Simulation summary

formula & space group & functional & remark & result \\
\hline
CsKSnO3 & Cmcm & DFT (r2SCAN) & - & electric field gradient Vzz at Cs 13.5 ×10²¹ V/m²; asymmetry parameter of the electric field gradient at Cs 0.51; magnitude of e²qQ/h at the Cs site 1.12 MHz; frequency of the uppermost Cs NQR line 0.234 MHz; electric field gradient Vzz at K -1.92 ×10²¹ V/m²; asymmetry parameter of the electric field gradient at K 0.97 \\
SrMg2Ag4Zn & R-3m & DFT (r2SCAN) & - & average partial charge on strontium by Bader partitioning 1.39 e; average partial charge on magnesium by Bader partitioning 1.46 e; average partial charge on silver by Bader partitioning -1.11 e; average partial charge on zinc by Bader partitioning 0.12 e \\
Rb3Tb2TmTe6 & C2/m & r2SCAN+rVV10 shifted to the HSE06 gap & 4f levels left out & calculated offset of the absorption onset above the band gap 0.96 eV; lowest photon energy with direct absorption coefficient α_dir ≥ 10 μm⁻¹ 2.97 eV; direct optical absorption coefficient α at λ = 589 nm 0.00 per μm; ideal solar cell efficiency for a 0.5 μm thick absorber with direct absorption only 3.6 % \\
TlF5 & Cm & hybrid DFT (HSE06) & - & calculated energy band gap 4.62 eV \\
YMg12 & I4/mmm & DFT (r2SCAN) & - & optical dielectric constant (real part, 633 nm) -26; imaginary dielectric function ε2(633 nm) 21 \\
Ni2CuAuN & P4/mmm & DFT (r2SCAN) & - & reflection dip wavelength λ_dip 450 nm; reflectivity at the bottom of the spectral dip 34 % \\
Pt15Zn4Sn & P4/mmm & DFT (r2SCAN) & - & electric field gradient Vzz at Sn 2.83 ×10²¹ V/m²; asymmetry parameter of the electric field gradient at Sn 0.00 \\
Rb2K2OCl2 & I4/mmm & r2SCAN+rVV10 & - & electric field gradient Vzz at Cl -0.97 ×10²¹ V/m²; asymmetry parameter of the electric field gradient at Cl 0.00; magnitude of e²qQ/h at the Cl site 1.92 MHz; frequency of the uppermost Cl NQR line 0.960 MHz \\